Calculated properties

DFT-r2SCAN run on amorphous InGaZnO4 with a low mass density of 4.75 g cm⁻³, O atom (bonded to 1 In, 1 Ga and 1 Zn at 1.79 to 2.11 Å), defect-free quenched configuration #5 (remark: such values missed their lab check; a learned potential made the glass) finished: quadrupole coupling C_Q of ¹⁷O = 5.24 MHz, field-gradient asymmetry η = 0.46